[binary-encounter-Bethe (BEB) theory on Hartree-Fock orbitals with an ωB97M-V threshold] gaseous W(NO), name: nitrosyltungsten (remark: not checked against measurements; Hartree-Fock's electronic state may differ from DFT's; a ground state's spin is unsure; spin-contaminated): maximum total electron ionization cross section σ_max = 8.70 Å², peak position of the electron-impact ionization cross section = 73 eV
[binary-encounter-Bethe (BEB) theory on Hartree-Fock orbitals with an ωB97M-V threshold] gaseous HfF3(NMe2), name: (dimethylamido)trifluorohafnium (remark: not checked against measurements; Hartree-Fock's electronic state may differ from DFT's): maximum total electron ionization cross section σ_max = 13.1 Å², peak position of the electron-impact ionization cross section = 96 eV
[binary-encounter-Bethe (BEB) theory on Hartree-Fock orbitals with an ωB97M-V threshold] gaseous AsH(NMe2), name: (dimethylamido)hydridoarsenic (remark: not checked against measurements): maximum total electron ionization cross section σ_max = 12.1 Å², peak position of the electron-impact ionization cross section = 68 eV
[binary-encounter-Bethe (BEB) theory on Hartree-Fock orbitals with an ωB97M-V threshold] gaseous BiH, name: bismuth monohydride (remark: not checked against measurements): maximum total electron ionization cross section σ_max = 6.29 Å², peak position of the electron-impact ionization cross section = 44 eV
[binary-encounter-Bethe (BEB) theory on Hartree-Fock orbitals with an ωB97M-V threshold] gaseous Ta(OEt)4, name: tetraethoxotantalum (remark: not checked against measurements; Hartree-Fock's electronic state may differ from DFT's): maximum total electron ionization cross section σ_max = 31.2 Å², peak position of the electron-impact ionization cross section = 82 eV
[binary-encounter-Bethe (BEB) theory on Hartree-Fock orbitals with an ωB97M-V threshold] gaseous CBr2, name: dibromomethylene (remark: not checked against measurements): maximum total electron ionization cross section σ_max = 9.54 Å², peak position of the electron-impact ionization cross section = 65 eV
[binary-encounter-Bethe (BEB) theory on Hartree-Fock orbitals with an ωB97M-V threshold] gaseous AlCl2(OMe), name: dichloro(methoxo)aluminium (remark: not checked against measurements): maximum total electron ionization cross section σ_max = 12.8 Å², peak position of the electron-impact ionization cross section = 74 eV
[binary-encounter-Bethe (BEB) theory on Hartree-Fock orbitals with an ωB97M-V threshold] gaseous AsO, name: arsenic monoxide (remark: not checked against measurements): maximum total electron ionization cross section σ_max = 4.80 Å², peak position of the electron-impact ionization cross section = 72 eV
[binary-encounter-Bethe (BEB) theory on Hartree-Fock orbitals with an ωB97M-V threshold] gaseous Co(allyl), name: (allyl)cobalt (remark: not checked against measurements; its ionization threshold is unsure; Hartree-Fock's electronic state may differ from DFT's): maximum total electron ionization cross section σ_max = 11.3 Å², peak position of the electron-impact ionization cross section = 79 eV
[binary-encounter-Bethe (BEB) theory on Hartree-Fock orbitals with an ωB97M-V threshold] gaseous Ni(OH)(acac), name: (acetylacetonato)(hydroxo)nickel (remark: not checked against measurements; its ionization threshold is unsure; Hartree-Fock's electronic state may differ from DFT's): maximum total electron ionization cross section σ_max = 17.1 Å², peak position of the electron-impact ionization cross section = 94 eV
[binary-encounter-Bethe (BEB) theory on Hartree-Fock orbitals with an ωB97M-V threshold] gaseous PdOF, name: fluorooxopalladium (remark: not checked against measurements; Hartree-Fock's electronic state may differ from DFT's): maximum total electron ionization cross section σ_max = 6.85 Å², peak position of the electron-impact ionization cross section = 105 eV
[binary-encounter-Bethe (BEB) theory on Hartree-Fock orbitals with an ωB97M-V threshold] gaseous MoOCl(OMe), name: chloro(methoxo)oxomolybdenum (remark: not checked against measurements; Hartree-Fock's electronic state may differ from DFT's): maximum total electron ionization cross section σ_max = 12.4 Å², peak position of the electron-impact ionization cross section = 84 eV
[binary-encounter-Bethe (BEB) theory on Hartree-Fock orbitals with an ωB97M-V threshold] gaseous AlBr3(OMe2), name: tribromo(dimethyl ether)aluminium (remark: not checked against measurements): maximum total electron ionization cross section σ_max = 20.9 Å², peak position of the electron-impact ionization cross section = 67 eV
[binary-encounter-Bethe (BEB) theory on Hartree-Fock orbitals with an ωB97M-V threshold] gaseous TiCl3(NEtMe), name: trichloro(ethylmethylamido)titanium (remark: not checked against measurements; Hartree-Fock's electronic state may differ from DFT's): maximum total electron ionization cross section σ_max = 21.5 Å², peak position of the electron-impact ionization cross section = 76 eV
[binary-encounter-Bethe (BEB) theory on Hartree-Fock orbitals with an ωB97M-V threshold] gaseous B2Br4, name: diboron tetrabromide (remark: not checked against measurements): maximum total electron ionization cross section σ_max = 18.3 Å², peak position of the electron-impact ionization cross section = 64 eV
[binary-encounter-Bethe (BEB) theory on Hartree-Fock orbitals with an ωB97M-V threshold] gaseous AsFCl2, name: dichlorofluoroarsine (remark: not checked against measurements): maximum total electron ionization cross section σ_max = 9.78 Å², peak position of the electron-impact ionization cross section = 77 eV